Calculated properties

| crystal | space group | case | method | remark | result |
|---|---|---|---|---|---|
| CaMn$_{2}$N$_{3}$ | Cmcm | - | DFT (r2SCAN) | - | crystal density 4.147 g/cc; average distance from each atom to its closest neighbor 1.959 Å; unit-cell edge length a 7.262 Å; b 9.111 Å; c lattice constant 4.647 Å; average distance from the Ca site to its 18 nearest neighbors 3.074 Å |
| C$_{2}$HgN$_{2}$ | I-42d | - | HSE06+D3 | - | calculated band gap E$_{g}$ 6.3 eV |
| HgZn$_{3}$S$_{4}$ | P3m1 | -2% equibiaxial strain in (0001) | DFT (r2SCAN) | without LO-TO splitting | maximum zone-center phonon frequency (no LO-TO splitting) 349 cm^-1 |
| TiTa$_{2}$Si$_{2}$ | P4/mbm | - | LAK | - | volume 16 Å³/atom |
| PbCd$_{3}$S$_{4}$ | Cm | - | DFT-PBEsol | - | directionally averaged hole effective mass (harmonic mean) 0.964 m₀; ΔE vs. Pm order -1.241 meV per atom |
| Rh$_{5}$Fe | P4/mmm | 5 GPa | DFT-PBEsol | not the ground state | mean density of states in a window of roughly ±0.2 eV centred on E$_{F}$ 1.248 states/eV per atom; DOS spin polarization near E$_{F}$ 3.88 %; maximum local spin moment 2.309 Bohr magnetons; M$_{orb}$ for the most magnetic atomic species 0.058 Bohr magnetons |
| YWO$_{4}$ | Cmmm | -1.5% equibiaxial strain in (010) | DFT (r2SCAN) | - | unit-cell edge length a 6.705 Å; b 7.009 Å; c lattice constant 3.255 Å; crystal density 7.310 g/cc; average distance from each atom to its closest neighbor 1.987 Å; minimum first-shell distance around W 1.879 Å |
| Co$_{3}$AgAl$_{4}$ | P4/mmm | - | HLE17 | - | mean density of states in a window of roughly ±0.2 eV centred on E$_{F}$ 0.513 states/eV per atom |